Calculated properties

Task: estimate the r2SCAN+SOC result for holes in the valence band of Bi2 Mg1 Te4 (R-3m) (remark: The undoped crystal's own electrons and holes change the coefficient by 10 μV/K or more up to 10¹⁸ per cm³ at 300 K, up to 10¹⁹ at 600 K and up to 10²⁰ at 900 K, and the second set's often at heavier doping and lower temperature too. Those values, of which some even have their sign reversed, hang on the gap, and on giving electrons and holes the same relaxation time. r2SCAN usually makes a gap too narrow. HSE06 gives these bands a gap of 0.16 eV).
Answer: Seebeck coefficient S at T = 300 K and doping concentration 1e+18 cm⁻³ 191 uV/K, Seebeck coefficient S at T = 300 K and doping concentration 1e+19 cm⁻³ 154 uV/K, Seebeck coefficient S at T = 300 K and doping concentration 1e+20 cm⁻³ 82 uV/K and Seebeck coefficient S at T = 300 K and doping concentration 1e+21 cm⁻³ 52 uV/K

Q: What does HSE06+SOC give for holes in the valence band of O1 S4 Sr5 (I4)?
A: The Seebeck coefficient S at T = 300 K and doping concentration 1e+18 cm⁻³ is 542 uV/K, the Seebeck coefficient S at T = 300 K and doping concentration 1e+19 cm⁻³ is 348 uV/K, the Seebeck coefficient S at T = 300 K and doping concentration 1e+20 cm⁻³ is 179 uV/K and the Seebeck coefficient S at T = 300 K and doping concentration 1e+21 cm⁻³ is 76 uV/K.

Q: What does r2SCAN+SOC give for conduction electrons in potassium metatitanate (Cmcm)?
A: The Seebeck coefficient S at T = 300 K and doping concentration 1e+18 cm⁻³ is -611 uV/K, the Seebeck coefficient S at T = 300 K and doping concentration 1e+19 cm⁻³ is -414 uV/K, the Seebeck coefficient S at T = 300 K and doping concentration 1e+20 cm⁻³ is -226 uV/K and the Seebeck coefficient S at T = 300 K and doping concentration 1e+21 cm⁻³ is -91 uV/K.

Task: estimate the r2SCAN+SOC result for holes in the valence band of lead zirconate titanate 50/50 (R3m).
Answer: Seebeck coefficient S at T = 300 K and doping concentration 1e+18 cm⁻³ 570 uV/K, Seebeck coefficient S at T = 300 K and doping concentration 1e+19 cm⁻³ 373 uV/K, Seebeck coefficient S at T = 300 K and doping concentration 1e+20 cm⁻³ 183 uV/K and Seebeck coefficient S at T = 300 K and doping concentration 1e+21 cm⁻³ 53 uV/K

Q: What does r2SCAN+SOC give for holes in the valence band of niobyl phosphate (P4/n)?
A: The Seebeck coefficient S at T = 300 K and doping concentration 1e+18 cm⁻³ is 751 uV/K, the Seebeck coefficient S at T = 300 K and doping concentration 1e+19 cm⁻³ is 553 uV/K, the Seebeck coefficient S at T = 300 K and doping concentration 1e+20 cm⁻³ is 356 uV/K and the Seebeck coefficient S at T = 300 K and doping concentration 1e+21 cm⁻³ is 167 uV/K.

Q: What does r2SCAN+SOC give for holes in the valence band of Be3 O4 Sr1 (P-62c)?
A: The Seebeck coefficient S at T = 300 K and doping concentration 1e+18 cm⁻³ is 642 uV/K, the Seebeck coefficient S at T = 300 K and doping concentration 1e+19 cm⁻³ is 445 uV/K, the Seebeck coefficient S at T = 300 K and doping concentration 1e+20 cm⁻³ is 256 uV/K and the Seebeck coefficient S at T = 300 K and doping concentration 1e+21 cm⁻³ is 114 uV/K.

Q: What does r2SCAN+SOC give for conduction electrons in Bi1 F1 S2 Sr1 (P4/nmm) (remark: The undoped crystal's own electrons and holes change the coefficient by 10 μV/K or more up to 10¹⁸ per cm³ at 600 K and up to 10¹⁹ at 900 K, and the second set's often at heavier doping and lower temperature too. Those values hang on the gap, and on giving electrons and holes the same relaxation time. r2SCAN usually makes a gap too narrow. HSE06 gives these bands a gap of 0.70 eV)?
A: The Seebeck coefficient S at T = 300 K and doping concentration 1e+18 cm⁻³ is -473 uV/K, the Seebeck coefficient S at T = 300 K and doping concentration 1e+19 cm⁻³ is -275 uV/K, the Seebeck coefficient S at T = 300 K and doping concentration 1e+20 cm⁻³ is -91 uV/K and the Seebeck coefficient S at T = 300 K and doping concentration 1e+21 cm⁻³ is -18 uV/K.

Task: estimate the r2SCAN+SOC result for holes in MgInF5 (C2/c) (remark: The holes are so heavy that they may hop rather than move in bands, which the calculation assumes).
Answer: Seebeck coefficient S at T = 300 K and doping concentration 1e+18 cm⁻³ 764 uV/K, Seebeck coefficient S at T = 300 K and doping concentration 1e+19 cm⁻³ 565 uV/K, Seebeck coefficient S at T = 300 K and doping concentration 1e+20 cm⁻³ 369 uV/K and Seebeck coefficient S at T = 300 K and doping concentration 1e+21 cm⁻³ 182 uV/K

Task: estimate the r2SCAN+SOC result for conduction electrons in As2 Ca1 Ga2 O7 (R32).
Answer: Seebeck coefficient S at T = 300 K and doping concentration 1e+18 cm⁻³ -657 uV/K, Seebeck coefficient S at T = 300 K and doping concentration 1e+19 cm⁻³ -459 uV/K, Seebeck coefficient S at T = 300 K and doping concentration 1e+20 cm⁻³ -261 uV/K and Seebeck coefficient S at T = 300 K and doping concentration 1e+21 cm⁻³ -75 uV/K

Q: What does HSE06+SOC give for holes in C12H16Br2N2Na2O7S2 (C2) (remark: The holes are so heavy that they may hop rather than move in bands, which the calculation assumes)?
A: The Seebeck coefficient S at T = 300 K and doping concentration 1e+18 cm⁻³ is 779 uV/K, the Seebeck coefficient S at T = 300 K and doping concentration 1e+19 cm⁻³ is 581 uV/K, the Seebeck coefficient S at T = 300 K and doping concentration 1e+20 cm⁻³ is 381 uV/K and the Seebeck coefficient S at T = 300 K and doping concentration 1e+21 cm⁻³ is 175 uV/K.

Q: What does r2SCAN+SOC give for holes in the valence band of Ga1 O6 Rh1 Zn3 (R3m) (remark: The undoped crystal's own electrons and holes change the coefficient by 10 μV/K or more up to 10¹⁸ per cm³ at 600 K and up to 10¹⁹ at 900 K, and the second set's often at heavier doping and lower temperature too. Those values, of which some even have their sign reversed, hang on the gap, and on giving electrons and holes the same relaxation time. r2SCAN usually makes a gap too narrow. HSE06 gives these bands a gap of 2.30 eV; The holes are so heavy that they may hop rather than move in bands, which the calculation assumes)?
A: The Seebeck coefficient S at T = 300 K and doping concentration 1e+18 cm⁻³ is 725 uV/K, the Seebeck coefficient S at T = 300 K and doping concentration 1e+19 cm⁻³ is 527 uV/K, the Seebeck coefficient S at T = 300 K and doping concentration 1e+20 cm⁻³ is 328 uV/K and the Seebeck coefficient S at T = 300 K and doping concentration 1e+21 cm⁻³ is 122 uV/K.

Task: estimate the r2SCAN+SOC result for holes in the valence band of Bi2 Ir1 (P2<sub>1</sub>/c) (remark: The undoped crystal's own electrons and holes change the coefficient by 10 μV/K or more up to 10²⁰ per cm³ at 300 K, up to 10²⁰ at 600 K and up to 10²¹ at 900 K, and the second set's often at heavier doping and lower temperature too. Those values, of which some even have their sign reversed, hang on the overlap, and on giving electrons and holes the same relaxation time. HSE06 gives these bands a gap of 0.07 eV).
Answer: Seebeck coefficient S at T = 300 K and doping concentration 1e+18 cm⁻³ 28 uV/K, Seebeck coefficient S at T = 300 K and doping concentration 1e+19 cm⁻³ 51 uV/K, Seebeck coefficient S at T = 300 K and doping concentration 1e+20 cm⁻³ 117 uV/K and Seebeck coefficient S at T = 300 K and doping concentration 1e+21 cm⁻³ 61 uV/K

Q: What does HSE06+SOC give for holes in the valence band of La1 P1 Pd1 (P6<sub>3</sub>/mmc)?
A: The Seebeck coefficient S at T = 300 K and doping concentration 1e+18 cm⁻³ is -7 uV/K, the Seebeck coefficient S at T = 300 K and doping concentration 1e+19 cm⁻³ is -7 uV/K, the Seebeck coefficient S at T = 300 K and doping concentration 1e+20 cm⁻³ is -6 uV/K and the Seebeck coefficient S at T = 300 K and doping concentration 1e+21 cm⁻³ is 13 uV/K.

Q: What does HSE06+SOC give for holes in the valence band of Ga1 Ir1 Ru1 Ti1 (F-43m)?
A: The Seebeck coefficient S at T = 300 K and doping concentration 1e+18 cm⁻³ is 390 uV/K, the Seebeck coefficient S at T = 300 K and doping concentration 1e+19 cm⁻³ is 202 uV/K and the Seebeck coefficient S at T = 300 K and doping concentration 1e+20 cm⁻³ is 71 uV/K.

Q: What does HSE06+SOC give for holes in the valence band of Ba3 Mg1 O8 Si2 (P-3)?
A: The Seebeck coefficient S at T = 300 K and doping concentration 1e+18 cm⁻³ is 717 uV/K, the Seebeck coefficient S at T = 300 K and doping concentration 1e+19 cm⁻³ is 519 uV/K, the Seebeck coefficient S at T = 300 K and doping concentration 1e+20 cm⁻³ is 321 uV/K and the Seebeck coefficient S at T = 300 K and doping concentration 1e+21 cm⁻³ is 132 uV/K.

Task: estimate the r2SCAN+SOC result for holes in the valence band of Ba2 S2 Sn1 Te2 (P2<sub>1</sub>/m) (remark: The undoped crystal's own electrons and holes change the coefficient by 10 μV/K or more up to 10¹⁸ per cm³ at 900 K, and the second set's often at heavier doping and lower temperature too. Those values hang on the gap, and on giving electrons and holes the same relaxation time. r2SCAN usually makes a gap too narrow. HSE06 gives these bands a gap of 1.30 eV).
Answer: Seebeck coefficient S at T = 300 K and doping concentration 1e+18 cm⁻³ 428 uV/K, Seebeck coefficient S at T = 300 K and doping concentration 1e+19 cm⁻³ 237 uV/K, Seebeck coefficient S at T = 300 K and doping concentration 1e+20 cm⁻³ 90 uV/K and Seebeck coefficient S at T = 300 K and doping concentration 1e+21 cm⁻³ 16 uV/K

Q: What does HSE06+SOC give for holes in the valence band of wurtzite cadmium(II) sulfide?
A: The Seebeck coefficient S at T = 300 K and doping concentration 1e+18 cm⁻³ is 565 uV/K, the Seebeck coefficient S at T = 300 K and doping concentration 1e+19 cm⁻³ is 369 uV/K, the Seebeck coefficient S at T = 300 K and doping concentration 1e+20 cm⁻³ is 190 uV/K and the Seebeck coefficient S at T = 300 K and doping concentration 1e+21 cm⁻³ is 67 uV/K.

Q: What does HSE06+SOC give for conduction electrons in aluminium nitride (R3m)?
A: The Seebeck coefficient S at T = 300 K and doping concentration 1e+18 cm⁻³ is -488 uV/K, the Seebeck coefficient S at T = 300 K and doping concentration 1e+19 cm⁻³ is -293 uV/K, the Seebeck coefficient S at T = 300 K and doping concentration 1e+20 cm⁻³ is -120 uV/K and the Seebeck coefficient S at T = 300 K and doping concentration 1e+21 cm⁻³ is -27 uV/K.

Q: What does HSE06+SOC give for conduction electrons in Ag2 As1 Ba2 P1 (P-6m2)?
A: The Seebeck coefficient S at T = 300 K and doping concentration 1e+18 cm⁻³ is -553 uV/K, the Seebeck coefficient S at T = 300 K and doping concentration 1e+19 cm⁻³ is -358 uV/K, the Seebeck coefficient S at T = 300 K and doping concentration 1e+20 cm⁻³ is -186 uV/K and the Seebeck coefficient S at T = 300 K and doping concentration 1e+21 cm⁻³ is -64 uV/K.

Task: estimate the HSE06+SOC result for holes in the valence band of Ag2 Al1 In1 Te4 (I-4).
Answer: Seebeck coefficient S at T = 300 K and doping concentration 1e+18 cm⁻³ 447 uV/K, Seebeck coefficient S at T = 300 K and doping concentration 1e+19 cm⁻³ 261 uV/K, Seebeck coefficient S at T = 300 K and doping concentration 1e+20 cm⁻³ 112 uV/K and Seebeck coefficient S at T = 300 K and doping concentration 1e+21 cm⁻³ 34 uV/K

Q: What does HSE06+SOC give for holes in the valence band of rhombohedral arsenic(III) telluride?
A: The Seebeck coefficient S at T = 300 K and doping concentration 1e+18 cm⁻³ is 451 uV/K, the Seebeck coefficient S at T = 300 K and doping concentration 1e+19 cm⁻³ is 258 uV/K, the Seebeck coefficient S at T = 300 K and doping concentration 1e+20 cm⁻³ is 104 uV/K and the Seebeck coefficient S at T = 300 K and doping concentration 1e+21 cm⁻³ is 45 uV/K.

Q: What does HSE06+SOC give for holes in the valence band of As4 Be1 Sn2 Zn1 (I-4)?
A: The Seebeck coefficient S at T = 300 K and doping concentration 1e+18 cm⁻³ is 392 uV/K, the Seebeck coefficient S at T = 300 K and doping concentration 1e+19 cm⁻³ is 221 uV/K, the Seebeck coefficient S at T = 300 K and doping concentration 1e+20 cm⁻³ is 93 uV/K and the Seebeck coefficient S at T = 300 K and doping concentration 1e+21 cm⁻³ is 36 uV/K.

Task: estimate the r2SCAN+SOC result for holes in the valence band of antiferroelectric lead zirconium oxide.
Answer: Seebeck coefficient S at T = 300 K and doping concentration 1e+18 cm⁻³ 559 uV/K, Seebeck coefficient S at T = 300 K and doping concentration 1e+19 cm⁻³ 363 uV/K, Seebeck coefficient S at T = 300 K and doping concentration 1e+20 cm⁻³ 182 uV/K and Seebeck coefficient S at T = 300 K and doping concentration 1e+21 cm⁻³ 46 uV/K

Task: estimate the r2SCAN+SOC result for holes in the valence band of Bi2 Ca2 Zn1 (Cmc2<sub>1</sub>) (remark: The undoped crystal's own electrons and holes change the coefficient by 10 μV/K or more up to 10¹⁹ per cm³ at 300 K, up to 10²⁰ at 600 K and up to 10²⁰ at 900 K, and the second set's often at heavier doping and lower temperature too. Those values, of which some even have their sign reversed, hang on the overlap, and on giving electrons and holes the same relaxation time. r2SCAN can close a real gap. HSE06 gives these bands no gap).
Answer: Seebeck coefficient S at T = 300 K and doping concentration 1e+18 cm⁻³ -15 uV/K, Seebeck coefficient S at T = 300 K and doping concentration 1e+19 cm⁻³ -9 uV/K and Seebeck coefficient S at T = 300 K and doping concentration 1e+20 cm⁻³ 41 uV/K